Formula; Symmetry; Theory; Result
Cs5H4Br; C2/m; r2SCAN+rVV10; "electron DOS effective mass 2.1 m₀; conduction band effective density of states N_c at room temperature 7.9e+19 per cm³; CB1–CB2 separation 0.23 eV; effective hole mass 2.0 m₀; density of states effective mass of holes 4.6 m₀; effective density of states at the valence band edge at room temperature 2.5e+20 per cm³"
Zr2V3Mo; R-3m; DFT (r2SCAN); "C11 192 GPa; C12 111 GPa; C13 113 GPa; C33 204 GPa; C44 27.8 GPa; C14 2.2 GPa"